We ran transition-state theory on rev-vdW-DF2//r2SCAN+rVV10 on the reaction SiH2Cl* + H* → SiH2* + HCl(g) (elimination from an adsorbed fragment; the group's Cl leaves with the other site's H, and its Si atom bonds to that site) at two neighbouring atoms of a step's edge (Si-SiH2Cl and Si-H) on otherwise H-covered 4H-SiC(000-1) with bilayer steps (2.62 nm² cell) (remark: not checked against measurements) and found that its log10 of the rate constant of crossing the barrier in s⁻¹ (1100 °C) is 4.9, its log10 of the rate constant of crossing the barrier in s⁻¹ (1350 °C) is 6.3 and its log10 of the rate constant of crossing the barrier in s⁻¹ (1600 °C) is 7.2.
We ran r2SCAN on r2SCAN+rVV10 geometries on yttrium on the hafnium sublattice at the 90-degree head-to-tail (011) domain wall in Pca21-phase Hf0.5Zr0.5O2 (a twin that exchanges b and c, by the operation (a,c,b), cations ordered in planes that alternate along a, charge -1, defect at (0, 0, 0) of the non-polar parent's cell, one defect per 75 Å² of wall, wall moving with oxygen staying in its cation tetrahedron) (remark: not checked against measurements; the periodic cell distorts the wall's potential step; uncorrected for its images' field, which can attract the wall) and found that its barrier for the wall to step through the defect (easier direction) is 0.000 eV, its barrier for the wall to step through the defect (harder direction) is 0.190 eV, its highest overall climb for the wall to pass the defect (easier direction) is 0.233 eV and its highest overall climb for the wall to pass the defect (harder direction) is 0.293 eV.
We ran r2SCAN+rVV10 on the band of the O-H stretch of hydrogen-bonded OH bonded to two Al (one mode per cell) at the reacting site after the step O-MoF5* + H2O → O-MoF4(OH)* + HF (earlier: MoF6 binds at O-H and loses F as HF) on hydroxylated alpha-Al2O3 (0001) carrying 15.3 × 10¹⁴ bridging OH/cm² (1.4 nm² cell) (remark: such values missed their lab check in r2SCAN+rVV10; the product may have lower forms) and found that its harmonic wavenumber is 3745 cm-1 and its harmonic wavenumber with D in place of H is 2729 cm-1.
When cleavage of SiF3N(CH3)2* into N(CH3)2* and SiF3* on PtSi(011) terminated by Si (axis convention b < a < c) is calculated with optB88-vdW//rev-vdW-DF2 (remark: the same calculation in rev-vdW-DF2 missed its lab check), the activation barrier from the adsorbed reactant is 0.33 eV and the energy of the transition state relative to the gas-phase reactant is -0.56 eV.